Calculated properties

| Formula | Space group | Case | Theory | Remark | Result |
|---|---|---|---|---|---|
| amorphous Ti72N18O10 | - | melt-quenched | LDA on PBEsol geometries | a learned potential made the glass | DOS at the Fermi level 0.88 states/(eV atom) |
| amorphous Ga-Zn oxide (Ga:Zn = 2:1) | - | Zn atom (neighbours O at 1.95, 1.99, 2.01 and 2.02 Å; nearest metal Zn at 2.94 Å; 2.43 Å from the defect) at interstitial H (charge +1; as a hydroxyl; nearest metals Ga at 2.4 Å, Zn at 2.4 Å, Ga at 2.6 Å, Ga at 3.1 Å and Ga at 3.3 Å) | r²SCAN ΔSCF | not checked against measurements; a learned potential made the glass; without the cell's charged background, about 0.2 eV higher per unit of positive charge | Zn 2p chemical shift in binding energy, referenced to the average of all Zn sites in the defect-free film 0.78 eV |
| cadmium selenide (CdSe) | P6₃mc | hexagonal wurtzite, tensile loading parallel to [101̄0], cell otherwise free to deform | RPBE | the same calculation in r2SCAN missed its lab check | ideal tensile strength σ_ideal at the first Cauchy stress maximum 4.78 GPa |
| beta-gallia | - | complex of Al on the Ga site and Hf on the Ga site, net charge +1, at the Ga lattice position having 6 O atoms 1.94 to 2.07 Å away | r²SCAN | such values missed their lab check, which had only other elements | initial-state Ga 2p core-level binding energy shift relative to the pristine crystal for an atom 2.8 Å from the defect center 0.44 eV; initial-state Ga 2p core-level binding energy shift relative to the pristine crystal for an atom 3.0 Å from the defect center 0.48 eV; initial-state Ga 2p core-level binding energy shift relative to the pristine crystal for an atom 4.1 Å from the defect center 0.28 eV; initial-state Ga 2p core-level binding energy shift relative to the pristine crystal for an atom 4.3 Å from the defect center 0.45 eV; initial-state Ga 2p core-level binding energy shift relative to the pristine crystal for an atom 4.5 Å from the defect center 0.25 eV; initial-state Ga 2p core-level binding energy shift relative to the pristine crystal for an atom 4.7 Å from the defect center 0.47 eV |
| gas-phase RhH(CO)₃ + Si₂H₆ → RhH(SiH₃)₂(CO)₃ oxidative addition transition state | - | on the singlet potential energy surface | ωB97X-D3(BJ) | - | magnitude of the imaginary vibrational frequency 183 1/cm; total Hirshfeld charge of the reactant 1 fragment 0.09 e |
| bare tetragonal SrTiO3(001), TiO2-ended | - | ordered monolayer of the alcohol C12H26O (R-OH → RO* + H*, R = dodecyl, H* on a surface anion), grafting density 4.95 molecules/nm², 3 per simulation cell | r²SCAN+rVV10 on rev-vdW-DF2 geometries | this kind of calculation missed its lab check; such changes were mostly too negative; protons moved, so the layer isn't quite the equation's product | coating-induced vacuum level shift without band bending -1.07 eV |
| amorphous In₂O₃ | - | In atom (bonded to 5 O; 2.54 Å from the defect) at interstitial H (charge -1; as a hydroxyl; nearest metals In at 2.5 Å, In at 2.6 Å, In at 2.8 Å, In at 2.8 Å and In at 3.0 Å) | HSE06 on r²SCAN geometries | such values missed their lab check, which had only other elements; a learned potential made the glass; it may ionize in a larger cell; metals trap two of the electrons, and in HSE06 such forms are almost never as stable as charge +1; includes a lasting rearrangement of the glass | ¹¹⁵In C_Q -245 MHz |
| amorphous In-Zn oxide (In:Zn = 1:2) | - | Zn atom (bonded to 4 O; 3.69 Å from the defect) at an O vacancy holding two H (charge +2; as one H on metal and a hydroxyl; the missing O was bonded to 2 In and 2 Zn; nearest metals Zn at 1.9 Å, In at 2.4 Å, Zn at 2.7 Å, In at 2.7 Å and Zn at 3.1 Å) | LAK on r²SCAN geometries | such values missed their lab check; a learned potential made the glass; the sign means little, as η is near 1 | ⁶⁷Zn C_Q 14.9 MHz |
| wurtzite AlN | P63mc | Li on Al's site next to Ti on Al's site, charge +1, spin 1, about C1 symmetry, nucleus: Ti with 4 N at 1.84 to 1.94 Å, part of the defect, 5.0 Å from the atom with the most spin | DD-PBE0 on HSE06 geometries | the ground state is unsure | ∫(ρ↑ − ρ↓) dV over the atom's Voronoi cell 0.001 electrons |
| isolated slab with 6 metal-atom layers built from bulk ferroelectric Pca21 Hf₀.₅Zr₀.₅O₂ in the (111) orientation | - | P along c, Hf and Zr in alternate planes, 1×2 periodicity, 2 OH⁻ on the positive polar surface and 2 H⁺ on the negative polar surface, doping 2 Y_Hf and 1 V_O per 91 Å², dopant sites in the central layers | r²SCAN+rVV10 | not checked against measurements; sensitive to the arrangement of H; the k-mesh can miss a band edge | IP of the P+ surface 6.55 eV; ionization potential (IP) of the negative polar face 5.84 eV; electron affinity (positive polarization face) 3.01 eV; electron affinity E_vac − EC on the side with negative bound polarization charge 2.30 eV; calculated E_gap (counting any surface states) 3.54 eV |
| BiSbTe₃ | P2/m | Zn interstitial defect, alloy with ordered site occupancies | HSE06 | an unsure finite-size correction; a lower state may be missing; spin-orbit coupling matters here, and is left out; this method missed its lab check | trap level Et − Ev (2+/0) 0.42 eV; trap depth Ec − Et (2+/0) 0.22 eV |
| ZnO, layered hexagonal, buckling suppressed by constraint, Cd dopant on 8.33% of cation sites | - | Zn₄₄Cd₄O₄₈ SQS supercell, one configuration, coherent with wurtzite (0001) at -1% biaxial strain | LDA | not checked against measurements | a 3.185 Å; lattice parameter c 4.833 Å |
| BH₃* on hfac-precovered Rh(211) (1.7 hfac/nm²) | - | 1.78 nm² cell, hfac: hexafluoroacetylacetonate | r²SCAN+rVV10//rev-vdW-DF2 | the same calculation in rev-vdW-DF2 missed its lab check on clean surfaces; the layer has a lower arrangement that the search missed; the search may have missed a lower arrangement of the layer; the slab's lower magnetic state isn't used; the clean surface's cell may differ in width | ΔE_ads relative to the clean surface (positive = weaker adsorption) 0.08 eV |
| monoclinic hafnium dioxide | - | complex of Sn on the Hf site and an O vacancy, charge -2, on the O site with 3 Hf at 2.04 to 2.14 Å, atom: O with 2 Hf at 1.98 to 2.08 Å and 1 Sn at 2.16 Å, 2.2 Å from the defect | r²SCAN | the vacancy's electrons may be shared out unevenly | QTAIM atomic charge of O in the ground state -1.29 e; O Bader charge variation ΔQ with respect to the perfect lattice 0.00 e |
| MFM capacitor at 0 V (ferroelectric: Pca21 Hf₀.₅Zr₀.₅O₂ (111), both electrodes: Pt (111)) | - | 6 cation planes thick, ordered alloy, fcc Pt strained to fit the film, abrupt single-domain model, polarization counted from cubic fluorite, with Si in place of all the outermost cations at its top interface, polarized away from the top interface | TASK on r²SCAN+rVV10 geometries | the same calculation in HSE06 missed its lab check; an electrode reconstructed; rough, as the potential in the film isn't linear; the film became distorted at an interface | electron Schottky barrier height with polarization pointing away from the interface 4.13 eV; n-type SBH (polarization into the interface) 2.95 eV; EF − EV at the interface that the polarisation points away from 1.01 eV; hole Schottky barrier height with polarization pointing toward the interface 2.20 eV |
| Mg on Hf's site in a stack of monoclinic HfO2(010) between Mo(110) electrodes | - | 2.8 Å from the electrode's outer plane at interface 1, at a site bonded to 1 Mo + 5 O, 9.4×10¹³ per cm² | LAK | one site in one model; includes another atom's leaving its site | electron transfer to the electrode from the defect (QTAIM/Bader), number of electrons -0.73; Bader charge of the Mg atom 1.72 e |